## tetragonal Ag2CuRu [I-4m2]
DFT (PBEsol) results
volume: 14.7 Å³/atom